Computed values

## Cu2SiSe3 (space group Cc), interstitial H
r2SCAN+rVV10, against HSE06's band edges results
defect's donor level, below the conduction-band bottom: 1.05 eV
interstitial hydrogen's acceptor level above the valence-band top: 0.39 eV
defect's deepest level, from the nearer band edge: 0.39 eV